1. a-InGaZnO₄ (low density, 5.24 g/cc), In atom (bonded to 5 O; 3.64 Å from the defect) at an O vacancy holding two H (charge +2; as one H on metal and a hydroxyl; the missing O was bonded to 1 In, 1 Ga and 1 Zn; nearest metals Ga at 1.6 Å, Zn at 2.0 Å, Zn at 3.0 Å, In at 3.0 Å and In at 3.6 Å): r2SCAN (remark: such values missed their lab check, which had only other elements; a learned potential made the glass) ¹¹⁵In NQCC (C_Q) 251 MHz, η_Q 0.40
2. amorphous ternary oxide containing indium and zinc in a mole ratio of 5 to 1, In atom (bonded to 5 O; 3.66 Å from the defect) at an O vacancy (charge 0; the missing O was bonded to 4 In; nearest metals In at 1.8 Å, In at 2.0 Å, In at 2.8 Å, In at 2.8 Å and In at 3.7 Å): HSE06 on r2SCAN geometries (remark: such values missed their lab check, which had only other elements; a learned potential made the glass; the structure isn't a minimum in HSE06; it may ionize in a larger cell; includes a lasting rearrangement of the glass) ¹¹⁵In NQCC (C_Q) -158 MHz
3. amorphous In-Ga-Zn oxide (In:Ga:Zn = 5:1:3), In atom (bonded to 6 O; 2.61 Å from the defect) at interstitial H (charge +1; as a hydroxyl; nearest metals In at 2.6 Å, Zn at 2.6 Å, In at 2.6 Å, In at 2.6 Å and In at 2.7 Å): LAK on r2SCAN geometries (remark: such values missed their lab check, which had only other elements; a learned potential made the glass) ¹¹⁵In NQCC (C_Q) -197 MHz
4. amorphous ternary oxide containing indium and zinc in a mole ratio of 1 to 1, In atom (bonded to 5 O; 3.67 Å from the defect) at interstitial H (charge -1; as a hydroxyl; nearest metals In at 2.3 Å, In at 2.7 Å, Zn at 2.8 Å, In at 2.8 Å and Zn at 3.0 Å): LAK on r2SCAN geometries (remark: such values missed their lab check, which had only other elements; a learned potential made the glass; it may ionize in a larger cell; metals trap two of the electrons, and in HSE06 such forms are almost never as stable as charge +1; includes a lasting rearrangement of the glass) ¹¹⁵In NQCC (C_Q) -161 MHz
5. amorphous 3:1:2 indium-gallium-zinc oxide, In atom (with a share of the trapped electrons; neighbours O at 2.10, 2.19, 2.22 and 2.34 Å; nearest metal In at 2.81 Å; 3.29 Å from the defect) at interstitial H (charge -1; as a hydroxyl; nearest metals In at 2.6 Å, In at 2.7 Å, In at 3.0 Å, In at 3.0 Å and In at 3.1 Å): r2SCAN (remark: such values missed their lab check, which had only other elements; a learned potential made the glass; the structure isn't a minimum in HSE06; it may ionize in a larger cell; metals trap two of the electrons, and in HSE06 such forms are almost never as stable as charge +1; includes a lasting rearrangement of the glass) ¹¹⁵In NQCC (C_Q) -227 MHz, η_Q 0.22
6. amorphous 2:1:2 indium-gallium-zinc oxide, In atom (bonded to 5 O at 2.02 to 2.27 Å), no defects, quench #3: LAK on r2SCAN geometries (remark: such values missed their lab check, which had only other elements; a learned potential made the glass; the sign means little, as η is near 1) ¹¹⁵In NQCC (C_Q) -198 MHz
7. amorphous form of In₂O₃, In atom (bonded to 5 O at 2.05 to 2.34 Å), no defects, quench #2: HSE06 on r2SCAN geometries (remark: such values missed their lab check, which had only other elements; a learned potential made the glass) ¹¹⁵In NQCC (C_Q) -297 MHz
8. amorphous In-Zn oxide (In:Zn = 2:1), In atom (bonded to 6 O at 2.08 to 2.27 Å), defect-free, quenched sample 1: r2SCAN (remark: such values missed their lab check, which had only other elements; a learned potential made the glass) ¹¹⁵In NQCC (C_Q) 112 MHz, η_Q 0.57
9. amorphous In-Ga-Zn oxide (In:Ga:Zn = 4:1:1), In atom (bonded to 6 O; 3.47 Å from the defect) at interstitial H (charge -1; as a hydroxyl; nearest metals Ga at 2.4 Å, In at 2.6 Å, In at 2.7 Å, In at 2.8 Å and In at 3.2 Å): r2SCAN (remark: such values missed their lab check, which had only other elements; a learned potential made the glass; metals trap two of the electrons, and in HSE06 such forms are almost never as stable as charge +1; includes a lasting rearrangement of the glass) ¹¹⁵In NQCC (C_Q) 199 MHz, η_Q 0.77
10. amorphous 4:2:3 indium-gallium-zinc oxide, In atom (bonded to 4 O and 2 H; to 5 O without the defect; 1.89 Å from the defect) at an O vacancy holding two H (charge 0; as two H on metals; the missing O was bonded to 3 In; nearest metals In at 1.9 Å, In at 2.2 Å, In at 2.3 Å, Zn at 2.9 Å and Zn at 3.2 Å): r2SCAN (remark: such values missed their lab check, which had only other elements; a learned potential made the glass) ¹¹⁵In NQCC (C_Q) -264 MHz, η_Q 0.57
11. amorphous ternary oxide containing indium and zinc in a mole ratio of 1 to 3, In atom (bonded to 5 O at 2.12 to 2.20 Å), no defects, quench #3: HSE06 on r2SCAN geometries (remark: such values missed their lab check, which had only other elements; a learned potential made the glass) ¹¹⁵In NQCC (C_Q) -116 MHz
12. amorphous In-Ga-Zn oxide (In:Ga:Zn = 5:1:6), In atom (bonded to 6 O; 3.88 Å from the defect) at an O vacancy holding one H (charge +1; as H on metal; the missing O was bonded to 1 In, 1 Ga and 1 Zn; nearest metals Zn at 1.8 Å, Ga at 2.0 Å, In at 2.7 Å, Zn at 3.3 Å and Zn at 3.4 Å): HSE06 on r2SCAN geometries (remark: such values missed their lab check, which had only other elements; a learned potential made the glass) ¹¹⁵In NQCC (C_Q) 109 MHz
13. amorphous ternary oxide containing indium and zinc in a mole ratio of 1 to 2, In atom (with a share of the trapped electrons; neighbours O at 2.17, 2.20, 2.34 and 2.45 Å; nearest metal Zn at 2.68 Å; 2.53 Å from the defect) at interstitial H (charge -1; as a hydroxyl; nearest metals Zn at 2.5 Å, Zn at 2.5 Å, In at 2.5 Å, Zn at 2.6 Å and Zn at 2.8 Å): HSE06 on r2SCAN geometries (remark: such values missed their lab check, which had only other elements; a learned potential made the glass; metals trap two of the electrons, and in HSE06 such forms are almost never as stable as charge +1) ¹¹⁵In NQCC (C_Q) -403 MHz, η_Q 0.28
14. amorphous 2:1:1 indium-gallium-zinc oxide, In atom (bonded to 6 O at 2.05 to 2.32 Å), no defects, quench #4: HSE06 on r2SCAN geometries (remark: such values missed their lab check, which had only other elements; a learned potential made the glass) ¹¹⁵In NQCC (C_Q) 213 MHz
15. amorphous 1:1:4 indium-gallium-zinc oxide, In atom (bonded to 5 O; to 6 O without the defect; 2.29 Å from the defect) at an O vacancy (charge 0; the missing O was bonded to 1 In and 3 Zn; nearest metals Zn at 1.5 Å, Zn at 1.7 Å, Zn at 1.8 Å, In at 2.3 Å and Zn at 3.3 Å): LAK on r2SCAN geometries (remark: such values missed their lab check, which had only other elements; a learned potential made the glass) ¹¹⁵In NQCC (C_Q) -387 MHz
16. amorphous 1:2:1 indium-gallium-zinc oxide, In atom (bonded to 5 O; 3.95 Å from the defect) at an O vacancy holding one H (charge +1; as H on metal; the missing O was bonded to 1 In, 2 Ga and 1 Zn; nearest metals Ga at 1.8 Å, In at 2.0 Å, Ga at 2.5 Å, Zn at 2.6 Å and Ga at 3.7 Å): HSE06 on r2SCAN geometries (remark: such values missed their lab check, which had only other elements; a learned potential made the glass) ¹¹⁵In NQCC (C_Q) 304 MHz
17. amorphous ternary oxide containing indium and gallium in a mole ratio of 3 to 1, In atom (with a share of the trapped electrons; neighbours O at 2.12, 2.13, 2.14 and 2.34 Å; nearest metal In at 3.00 Å; 1.79 Å from the defect) at an O vacancy (charge 0; the missing O was bonded to 3 In; nearest metals In at 1.8 Å, In at 2.2 Å, In at 2.3 Å, In at 2.8 Å and Ga at 3.8 Å): HSE06 on r2SCAN geometries (remark: such values missed their lab check, which had only other elements; a learned potential made the glass) ¹¹⁵In NQCC (C_Q) 243 MHz, η_Q 0.62
18. amorphous In-Ga-Zn oxide (In:Ga:Zn = 3:2:1), In atom (bonded to 5 O; 3.53 Å from the defect) at an O vacancy (charge +2; the missing O was bonded to 2 In, 1 Ga and 1 Zn; nearest metals Zn at 2.5 Å, In at 2.8 Å, Ga at 2.8 Å, In at 3.3 Å and In at 3.5 Å): r2SCAN (remark: such values missed their lab check, which had only other elements; a learned potential made the glass; includes a lasting rearrangement of the glass; the sign means little, as η is near 1) ¹¹⁵In NQCC (C_Q) 159 MHz, η_Q 0.99
19. amorphous 1:1:2 indium-gallium-zinc oxide, In atom (bonded to 6 O; 2.75 Å from the defect) at interstitial H (charge -1; as a hydroxyl; nearest metals Zn at 2.4 Å, Zn at 2.5 Å, In at 2.7 Å, Zn at 2.8 Å and Zn at 3.3 Å): HSE06 on r2SCAN geometries (remark: such values missed their lab check, which had only other elements; a learned potential made the glass; metals trap two of the electrons, and in HSE06 such forms are almost never as stable as charge +1; includes a lasting rearrangement of the glass) ¹¹⁵In NQCC (C_Q) -202 MHz
20. amorphous In-Ga-Zn oxide (In:Ga:Zn = 10:1:1), In atom (bonded to 5 O; to 4 O without the defect; 3.21 Å from the defect) at an O vacancy holding one H (charge +1; as H on metal; the missing O was bonded to 3 In; nearest metals In at 1.8 Å, In at 2.2 Å, In at 2.3 Å, In at 3.2 Å and In at 3.6 Å): HSE06 on r2SCAN geometries (remark: such values missed their lab check, which had only other elements; a learned potential made the glass) ¹¹⁵In NQCC (C_Q) 245 MHz
21. amorphous 2:2:1 indium-gallium-zinc oxide, In atom (bonded to 5 O; to 6 O without the defect; 3.70 Å from the defect) at interstitial H (charge +1; as a hydroxyl; nearest metals Ga at 2.4 Å, In at 2.5 Å, Ga at 2.7 Å, Ga at 2.8 Å and In at 3.2 Å): HSE06 on r2SCAN geometries (remark: such values missed their lab check, which had only other elements; a learned potential made the glass) ¹¹⁵In NQCC (C_Q) -225 MHz
22. amorphous 3:1:1 indium-gallium-zinc oxide, In atom (bonded to 5 O; 3.61 Å from the defect) at an O vacancy (charge +2; the missing O was bonded to 1 In and 2 Ga; nearest metals Ga at 2.0 Å, In at 2.1 Å, Ga at 2.3 Å, Zn at 2.7 Å and In at 3.4 Å): HSE06 on r2SCAN geometries (remark: such values missed their lab check, which had only other elements; a learned potential made the glass) ¹¹⁵In NQCC (C_Q) -326 MHz
23. amorphous In-Ga-Zn oxide (In:Ga:Zn = 1:3:2), In atom (bonded to 6 O at 2.12 to 2.25 Å), defect-free, quenched sample 3: r2SCAN with semicore states (remark: such values missed their lab check, which had only other elements; a learned potential made the glass) ¹¹⁵In NQCC (C_Q) 128 MHz